SnO2 (P42/mnm) with Ta on 3.12% of the Sn sites (8.6×10²⁰ cm⁻³), periodic array of neutral dopants, at the undoped r2SCAN lattice, no spin-orbit coupling by TASK on r2SCAN geometries (remark: not checked against measurements) -> mean energy of the lowest Ta d level in the conduction band (above the valence band edge) 4.00 eV, bottom of the lowest Ta d level in the conduction band (above the valence band edge) 3.93 eV, top of the lowest Ta d level in the conduction band (above the valence band edge) 4.07 eV, filling of the lowest Ta d level in the conduction band 0.0 %, share on Ta of the lowest Ta d level in the conduction band 65 %
SnO2 (P42/mnm) with Ta on 6.25% of the Sn sites (1.7×10²¹ cm⁻³), periodic array of neutral dopants, at the undoped r2SCAN lattice, no spin-orbit coupling by LAK on r2SCAN geometries (remark: not checked against measurements; dopant states pin the Fermi level, so the carrier count is an estimate) -> mean energy of the lowest Ta d level in the conduction band (above the valence band edge) 3.75 eV, bottom of the lowest Ta d level in the conduction band (above the valence band edge) 3.49 eV, top of the lowest Ta d level in the conduction band (above the valence band edge) 3.82 eV, filling of the lowest Ta d level in the conduction band 9 %, share on Ta of the lowest Ta d level in the conduction band 60 %